Computed values

r²SCAN predicts that PbGeO4 [I-4] has a mass per unit volume of 5.09 g/cm³, an energy relative to the most stable decomposition products of 240 meV per atom and an atomisation energy per atom of 4.18 eV atom⁻¹.
r²SCAN predicts that RuMgLaBaO6 [Cm] has a mass per unit volume of 6.51 g/cm³, an energy relative to the most stable decomposition products of 14 meV per atom and an atomisation energy per atom of 5.75 eV atom⁻¹.
r²SCAN predicts that Pd5Mn3 [Cmmm] has a mass per unit volume of 9.75 g/cm³, an energy relative to the most stable decomposition products of 2 meV per atom, an atomisation energy per atom of 4.25 eV atom⁻¹ and an electronic DOS g(EF) of 0.29 per eV per atom.
r²SCAN predicts that Ga9Co2Dy3 [Immm] has a mass per unit volume of 8.60 g/cm³, an energy relative to the most stable decomposition products of 23 meV per atom and an electronic DOS g(EF) of 0.19 per eV per atom.